First-principles data

r2SCAN+rVV10 predicts that In_{Ge} in strontium orthogermanate in Fddd, No. 70 (1 of 4 replaced) has a net spin moment of the cell of 1 μB and a largest spin moment on one atom of 0.198 μB. HSE06 predicts that neutral Al_{Fe} (next to 2 Al and 12 Fe) in AlFe8 in I4/mmm, No. 139 (27-site supercell) (remark: doubtful) has a net spin moment of the cell of 63.09 μB. SCAN+rVV10 predicts that Pd_{Na} in AlNaO6Pb2 in R3, No. 146 (1 of 4 replaced) (remark: doubtful: the moment doesn't fit the electron count, so bands are partly filled on this k-mesh) has a net spin moment of the cell of 1.628 μB and a largest spin moment on one atom of 1.381 μB. AM05 predicts that Si_{Bi} in dreyerite (bismuth vanadate) (1 of 6 replaced) has a net spin moment of the cell of 1 μB and a largest spin moment on one atom of 0.893 μB. vdW-DF-cx gives Ga substituting for Mo in 2H-MoSe2 in P63/mmc (1 in 8) (remark: doubtful: the moment doesn't fit the electron count, so bands are partly filled on this k-mesh) a net spin moment of the cell of 0.510 μB and a largest spin moment on one atom of 0.089 μB. PBEsol gives Bi_{Ca} in monocalcium aluminate in P21/m, No. 11 (1 of 4 replaced) a net spin moment of the cell of 1 μB and a largest spin moment on one atom of 0.181 μB. BEEF-vdW predicts that Zr_{Zn} in zinc telluride (1 of 16 replaced) (remark: doubtful: the moment doesn't fit the electron count, so bands are partly filled on this k-mesh) has a net spin moment of the cell of 1.748 μB and a largest spin moment on one atom of 0.998 μB. PBEsol gives a neutral O vacancy (next to 2 Al and 1 V) in AlVO4 in P2/c (24-atom cell) a net spin moment of the cell of 2 μB and a largest spin moment on one atom of 0.524 μB. r²SCAN gives a neutral Zn interstitial in SrZnSbF in P4/nmm (32-atom cell) (remark: doubtful) a net spin moment of the cell of 0.222 μB and a largest spin moment on one atom of 0.057 μB. r²SCAN gives neutral In_{Sb} (site 1 of 6) in AsGa4In3Sb6 in Cm, No. 8 (42-site supercell) (remark: doubtful: the moment doesn't fit the electron count, so bands are partly filled on this k-mesh) a net spin moment of the cell of 0.739 μB and a largest spin moment on one atom of 0.104 μB. r²SCAN predicts that neutral Vac_{Ga} (site 3 of 5) in AlGa7P8 in Pm, No. 6 (32-site supercell) (remark: doubtful: the moment doesn't fit the electron count, so bands are partly filled on this k-mesh) has a net spin moment of the cell of 2.852 μB and a largest spin moment on one atom of 0.377 μB. PBEsol gives neutral Vac_{N} (site 1 of 3) in Ga6N5P in R3, No. 146 (24-site supercell) (remark: doubtful) a net spin moment of the cell of 0.079 μB and a largest spin moment on one atom of 0.008 μB.